formula & symmetry & method & mean electron effective mass [m_e] \\
\hline
TaFeCa$_2$O$_6$ & No. 11 & r2SCAN+U & 5.80 \\
TlSi$_3$BO$_8$ & No. 2 & r²SCAN & 2.10 \\
MnSO$_3$ & No. 14 & r2SCAN+U & 7.20 \\
PmTl$_3$Sb$_2$S$_6$ & No. 12 & r2SCAN+rVV10 & 0.23 \\